Computed values

a-SiO2 with a low mass density, reaction Si-O + H2O → Si-OH + H-O of one molecule with one Si-O bond, with the unreacted molecule near a typical 1.63 Å bond between the Si to be attacked (4 O neighbors) and the leaving O (2 Si neighbors, bond angle 136°) by r2SCAN+rVV10 (remark: the glass is a bond-switching model) => r(Si_attacked–O_leaving) 1.63 Å, distance of the molecule's oxygen atom from the attacked silicon atom 3.32 Å, distance between the O of the molecule and the transferred H 0.97 Å, distance between the leaving O and the transferred H 2.97 Å